Simulation summary

Within r2SCAN on HSE06 geometries, a ruthenium interstitial (Ru_i) in wurtzite GaN (space group P6_3mc) (charge +1, spin 1/2, about Cs symmetry, nucleus: Ga with 4 N at 1.94 to 1.95 Å, 4.12 Å from the atom with the most spin, mean of 2 alike) (remark: this charge is never the stable one; the isotropic part lacks core polarization; in a test radical the isotropic part was over 25% off the all-electron value) is found to have a Fermi contact term for ⁶⁹Ga of 30.5 MHz and an anisotropic part (A∥ − a_iso)/2 of the ⁶⁹Ga hyperfine interaction of 0.73 MHz.